First-principles data

## atomic N adsorbed on bare α-quartz SiO2(0001), closed by siloxane bridges, 0.70/nm² coverage
rev-vdW-DF2//r2SCAN+rVV10 results
remark: not checked against measurements; at best metastable, as a reacted form is lower in r2SCAN+rVV10
ΔE_ads (negative means binding): -0.07 eV
adsorption energy relative to ½ N2: 5.09 eV

## Zr(NEtMe)4 adsorbed on amorphous Al2O3 with 7.2 OH per nm², intact molecule, surface coverage 0.45 nm^-2
r2SCAN+rVV10 results
remark: not checked against measurements; one small patch, and a learned potential made the glass; the surface is metastable, as it has a lower form; at best metastable, as a reacted form is lower in r2SCAN+rVV10; a bond of the surface opens
ΔE_ads (negative means binding): -1.91 eV